{"compound": "MgIn₂GeN₄", "space_group": "I4̄2m", "system": "temperature: 900", "method": "r2SCAN+rVV10", "largest principal value of the r2SCAN BTE lattice thermal conductivity tensor at 900 K [W/mK]": 17.24, "direction-averaged phonon thermal conductivity of the isotopically pure crystal at 900 K from the Boltzmann transport equation with r2SCAN [W/mK]": 16.92, "r2SCAN BTE 4ph share of heat-carrying phonon scattering at T = 900 K [%]": 12.6, "r2SCAN BTE mean free path Λ50 at 50% thermal conductivity accumulation at 900 K [nm]": 66.3, "lattice thermal conductivity κa at 900 K from r2SCAN BTE calculations [W/mK]": 17.24, "b-axis κl at T = 900 K obtained by solving the BTE with the r²SCAN functional [W/mK]": 17.24}
{"compound": "BeSnAsP", "space_group": "Cc", "system": "temperature: 900", "method": "r²SCAN", "largest principal value of the r2SCAN BTE lattice thermal conductivity tensor at 900 K [W/mK]": 7.81, "direction-averaged phonon thermal conductivity of the isotopically pure crystal at 900 K from the Boltzmann transport equation with r2SCAN [W/mK]": 7.58, "r2SCAN BTE 4ph share of heat-carrying phonon scattering at T = 900 K [%]": 16.2, "r2SCAN BTE mean free path Λ50 at 50% thermal conductivity accumulation at 900 K [nm]": 115.9, "lattice thermal conductivity κa at 900 K from r2SCAN BTE calculations [W/mK]": 7.32, "b-axis κl at T = 900 K obtained by solving the BTE with the r²SCAN functional [W/mK]": 7.53}